{"formula": "MnFePtPd", "sg": "Pmmm", "case": "with the lattice vectors of MnFePtNi", "xc": "DFT-PBE", "net moment [μB/atom]": 1.8}
{"formula": "nickel oxide (NiO)", "sg": "R-3m", "case": "applied [1-100]–[0001] shear of +1.8%", "xc": "vdW-DF", "net moment [μB/atom]": 0.0}
{"formula": "Eu2FeSb2", "sg": "P63mc", "xc": "PBE+U", "net moment [μB/atom]": 0.0}
{"formula": "GdNi5As3", "sg": "Cmcm", "xc": "PBE+U", "net moment [μB/atom]": 0.0}